We ran r2SCAN+SOC on the (010) surface plane of Sc-Zr-Ga compound ScZrGa4 (space group Imm2, no. 44) (13.1 Å film) (remark: doubtful: it includes the strain energy of another functional's geometry) and found that its specific surface energy is 1.63 J/m^2.
We ran optPBE-vdW on C incorporated on the O sublattice (C_{O}) in reidite (zirconium(IV) silicate) (1 in 16) and found that its calculated gap between the highest occupied and lowest unoccupied levels is 0.602 eV.
When Sb substituting for Sn in RbSn2Cl5 (space group Fmmm) (1 in 8) is calculated with r2SCAN (remark: doubtful: two programs disagree under PBEsol), the total magnetic moment per cell is 1.001 μ_B and the maximum local spin moment is 0.391 μ_B.
When Te incorporated on the Cl sublattice (Te_{Cl}) in cesium magnesium manganese chloride Cs2MgMnCl6 (space group I4/mmm, no. 139) (1 in 18) is calculated with r2SCAN+rVV10 (remark: doubtful: the run may have ended in a false, metastable or unconverged electronic or spin state), the total magnetic moment per cell is 16 μ_B.
We ran sX-LDA on Ga2SSeTe (space group Cc, no. 9) and found that its calculated energy gap is 2.16 eV.
We ran MACE-MPA-0 (machine-learned potential) on the Zr-Ti-Pt compound Zr2TiPt9 (space group P-3m1, no. 164) and found that its formation enthalpy is -0.96 eV/atom.
When SrI2 (strontium diiodide) (space group R-3m, no. 166) is calculated with HSE06+D3, the effective mass of electrons is 0.65 m_0.
We ran LDA on the (11-20) surface plane of Ba-Pd-Zn-Al compound BaPdZnAl (space group R3m, no. 160) (4.4 Å film) and found that its D(E) averaged from about 0.2 eV below to about 0.2 eV above E_F is 0.753 states/eV per atom.
When Pt3NbTaS2Se8 (space group Cm, no. 8) is calculated with rev-vdW-DF2, the calculated energy gap is 0.00 eV.
We ran HSEsol on a neutral B vacancy in BaRu2BP (space group I4mm) (25-atom cell) and found that its D(E) averaged from about 0.4 eV below to about 0.4 eV above E_F is 0.310 states/eV per atom.
We ran HSE06 on a neutral Li interstitial defect (Li_{i}) in beta-iron(II) sulphate (48-atom cell, from the pure elements) (remark: doubtful: it includes the strain energy of another functional's geometry) and found that its E_form is 0.43 eV.
When the (110) surface plane of HgGeSe (space group Pmn2_1, no. 31) (16.6 Å film) is calculated with PBEsol, the electron work function is 4.57 eV.